Simulation summary

Calculations on orthorhombic FeZr3N(023) surface [Cmcm] with r2SCAN meta-GGA yield a surface energy of 1.97 J/m2. Calculations on tetragonal ordered Zr3Ge0.5Si0.5(310) surface [P-4] with r2SCAN meta-GGA yield a surface energy of 1.85 J/m2. With r2SCAN+rVV10, we obtain for monoclinic ordered Ba1.5Sr0.5C3(110) surface [Cm] a surface energy of 0.83 J/m2. Calculations on hexagonal Sn3Pt2RhSr3(21-30) surface [P-62m] with r2SCAN meta-GGA yield a surface energy of 0.85 J/m2. Calculations on rhombohedral ReAl11Ga12N24(2-1-13) surface [R3] with r2SCAN meta-GGA (remark: may be polar) yield a surface energy of 2.41 J/m2. With r2SCAN meta-GGA, we obtain for tetragonal RuNiLa2Ge2(001) surface [P-4m2] a surface energy of 0.43 J/m2. Calculations on the (11-1) surface of Na2Li2ZnTeO6 [C2/m] with r2SCAN meta-GGA yield a surface energy of 0.69 J/m2. Calculations on hexagonal TaKTe2(10-13) surface [P6_3/mmc] with r2SCAN+rVV10 (remark: may be polar) yield a surface energy of 0.52 J/m2. Calculations on the (112) surface of Zr3Ta2Ga3C [Cmcm] with r2SCAN meta-GGA yield a surface energy of 1.94 J/m2. With r2SCAN meta-GGA, we obtain for the (001) surface of KB4CN3 [Cmcm] a surface energy of 0.39 J/m2. With r2SCAN+U+rVV10, we obtain for monoclinic ZrCuO3(100) surface [P2_1/c] a surface energy of 0.96 J/m2. With r2SCAN+D4, we obtain for rhombohedral BiGeSe2I(11-20) surface [R3m] a surface energy of 0.32 J/m2.